Q: What does PBEsol give for Ba2Ca4Se5S (C2)?
A: The mean clamped-ion dielectric constant is 5.673 and the mean long-wavelength refractive index is 2.382.

Q: What does r2SCAN+rVV10 give for Cr$_{2}$Co (Fd-3m) (-0.5% (111) biaxial strain) (remark: doubtful: the average over energy may be far from the value at the Fermi level itself, and can even change the other way)?
A: The DOS near E$_{F}$ (about ±0.2 eV) is 0.916 states/eV per atom.

Q: What does PBEsol give for TaZrC$_{2}$ (R3m)?
A: The DOS near E$_{F}$ (about ±0.2 eV) is 0.476 states/eV per atom, the Fermi-surface average of v$_{F}$ is 3.605 10⁵ m/s, the direction-averaged ω$_{p}$ is 3.945 eV, the in-plane Drude plasma frequency is 4.367 eV, the unscreened plasma frequency along c is 2.922 eV and the ρ$_{0λ}$ averaged over transport directions is 12.30 10⁻¹⁶ Ω m².

Q: What does r2SCAN give for Ru7Pt (Fmm2)?
A: The density ρ is 13.68 g cm⁻³, the mean nearest-neighbor separation is 2.643 Å, the unit-cell edge length a is 5.426 Å, the lattice parameter b is 8.587 Å, the unit-cell parameter c is 9.403 Å and the mean Pt-site bond distance (CN = 12) is 2.692 Å.

Q: What does HISS give for ScSbCr2O6 (R3) (remark: not the ground state; doubtful)?
A: The hole eff. mass (directional harmonic avg.) is 3.549 m_0.

Q: What does mTASK give for HgCuSTe (R3m)?
A: The DOS near E$_{F}$ (about ±0.2 eV) is 0.577 states/eV per atom.

Task: estimate the optB86b-vdW result for zinc cyanamide (I-42d).
Answer: computed direct gap E$_{g}$,dir 3.803 eV

Task: estimate the OFR2 result for Mg$_{2}$Sc$_{2}$Ag$_{3}$ (R-3m) (remark: doubtful: it includes the strain energy of another functional's geometry).
Answer: heat of formation -0.16 eV per atom

Q: What does TASK give for LuZnPO (R-3m) (remark: doubtful)?
A: The electron band mass is 0.39 m_0.

Q: What does r2SCAN give for hexagonal Ga2S3 (P61) (+1% biaxial strain in the (11-20) plane)?
A: The strain energy per atom is 1.262 meV per atom and the average in-plane normal stress (+ tensile, − compressive) is 0.911 GPa.

Task: estimate the r2SCAN result for V$_{4}$SiTe$_{8}$ (F-43m) (remark: doubtful).
Answer: heat of formation -0.44 eV per atom

Q: What does r2SCAN give for HfNi (Cmcm) (at the lattice parameters of HfPd)?
A: The mean nearest-neighbor separation is 2.735 Å and the mean Ni-site bond distance (CN = 9) is 2.782 Å.